Computed values

r2SCAN gives Cu₃In₃Ta₂S₈ [C2, No. 5] a field gradient Vzz (Ta) of -12.2 ×10²¹ V/m², a field gradient's asymmetry (Ta) of 0.41, a quadrupole coupling size (Ta) of 935 MHz and a highest NQR line (Ta) of 197 MHz.

r2SCAN predicts that Ca₂NiRh₃Sn₄ [P-4m2, No. 115] has a field gradient Vzz (Ca) of 0.86 ×10²¹ V/m², a field gradient's asymmetry (Ca) of 0.28, a quadrupole coupling size (Ca) of 0.846 MHz, a highest NQR line (Ca) of 0.180 MHz, a field gradient Vzz (Ni) of 0.76 ×10²¹ V/m² and a field gradient's asymmetry (Ni) of 0.00.

r2SCAN gives ytterbium dialuminide (YbAl₂) [Fd-3m, No. 227] a field gradient Vzz (Yb) of 0.00 ×10²¹ V/m², a field gradient Vzz (Al) of 0.83 ×10²¹ V/m², a field gradient's asymmetry (Al) of 0.00, a quadrupole coupling size (Al) of 2.93 MHz and a highest NQR line (Al) of 0.878 MHz.

r2SCAN predicts that RbBa2PaO5 [Immm] has a field gradient Vzz (Rb) of 6.50 ×10²¹ V/m², a field gradient's asymmetry (Rb) of 0.04, a quadrupole coupling size (Rb) of 21.0 MHz, a highest NQR line (Rb) of 10.5 MHz, a field gradient Vzz (Ba) of 10.8 ×10²¹ V/m² and a field gradient's asymmetry (Ba) of 0.48.

r2SCAN+rVV10 predicts that C₁₈H₃₂N₈O₂ [P-1, No. 2] has a field gradient Vzz (O) of -18.2 ×10²¹ V/m², a field gradient's asymmetry (O) of 0.22, a quadrupole coupling size (O) of 11.3 MHz and a highest NQR line (O) of 3.36 MHz.

r2SCAN+rVV10 gives AsPS₃ [Ima2, No. 46] a field gradient Vzz (As) of -17.5 ×10²¹ V/m², a field gradient's asymmetry (As) of 0.41, a quadrupole coupling size (As) of 131 MHz, a highest NQR line (As) of 67.5 MHz, a field gradient Vzz (P) of -4.48 ×10²¹ V/m² and a field gradient's asymmetry (P) of 0.48.

r2SCAN+U gives Na₂CaNpF₈ [I-4m2, No. 119] a field gradient Vzz (Ca) of -0.34 ×10²¹ V/m², a field gradient's asymmetry (Ca) of 0.00, a quadrupole coupling size (Ca) of 0.340 MHz, a highest NQR line (Ca) of 0.073 MHz, a field gradient Vzz (F) of 3.69 ×10²¹ V/m² and a field gradient's asymmetry (F) of 0.22.

r2SCAN+rVV10 predicts that La₄SiPSe₂ [P2/m, No. 10] has a field gradient Vzz (Si) of 0.29 ×10²¹ V/m², a field gradient's asymmetry (Si) of 0.25, a field gradient Vzz (P) of 0.61 ×10²¹ V/m² and a field gradient's asymmetry (P) of 0.55.